Computed values

[r²SCAN + SOC] Cu3PS4 (I-42m), electrons (remark: The undoped crystal's own electrons and holes change the coefficient by 10 μV/K or more up to 10¹⁸ per cm³ at 900 K, and the second set's often at heavier doping and lower temperature too. Those values hang on the gap, and on giving electrons and holes the same relaxation time. r2SCAN usually makes a gap too narrow. HSE06 gives these bands a gap of 2.11 eV): Seebeck coefficient at 900 K (doping 1e+18 per cm³) = -661 μV/K, Seebeck coefficient at 900 K (doping 1e+19 per cm³) = -496 μV/K, Seebeck coefficient at 900 K (doping 1e+20 per cm³) = -305 μV/K, Seebeck coefficient at 900 K (doping 1e+21 per cm³) = -148 μV/K
[r²SCAN and r²SCAN+rVV10] HgTl2SiSe4 (I-42m): largest Pockels coefficient = 3.69 pm/V, largest n3r = 96.1 pm/V, largest n3r over the permittivity along the field = 4.01 pm/V